DFT results

r²SCANh predicts that Li4TaBiV2O12 [R3] (+2.4% biaxial strain in the (0001) plane) has a calculated minimum direct energy gap of 2.674 eV. HSE06 gives cubic Cd2 O6 Si1 Ti1 [Fm-3m, #225] a calculated minimum direct energy gap of 2.202 eV. HSE06@PBE gives beta-Si3N4 [P63/m] (at 6 GPa) a calculated minimum direct energy gap of 6.121 eV. Experimentally, Si3N4 (γ, spinel, Fd-3m) at ambient pressure has a band gap of 5.05 eV (direct). PBE predicts that tetragonal Hf1 O4 Zr1 [P-4m2, #115] (under biaxial strain of +1% in the (001) plane) has a calculated minimum direct energy gap of 4.183 eV. revPBE predicts that rutile TiO2 [P42/mnm, #136] ([001] axis strained uniaxially by +1%) has a calculated minimum direct energy gap of 1.864 eV. As measured, unstrained TiO2 (rutile, P42/mnm) has a smallest direct gap of 3.2 eV. GW (G0W0@PBE) gives In2SeS [P-6m2] a calculated minimum direct energy gap of 1.144 eV. r²SCAN0 predicts that tetragonal Cs1 F6 Sc1 Tl2 [I4/m, #87] (pressurized to 2 GPa) has a calculated minimum direct energy gap of 6.226 eV. PBE0@PBE gives HCdOCl [P63mc] (+2.4% uniaxial strain along [11-20], other dimensions held) a calculated minimum direct energy gap of 4.560 eV. r2SCAN gives AlB3N4 [Imm2] a calculated minimum direct energy gap of 3.538 eV. HSE06@PBE gives 3R-MoS2 (pressurized to 6 GPa) a calculated minimum direct energy gap of 2.342 eV. GW (G0W0@PBE) gives tetragonal BaTiO3 [P4mm, #99] a calculated minimum direct energy gap of 3.851 eV. Measurements on it find a smallest direct gap of 3.05 eV (298 K, optical absorption). B3LYP predicts that ScInN2 [P3m1] has a calculated minimum direct energy gap of 2.955 eV.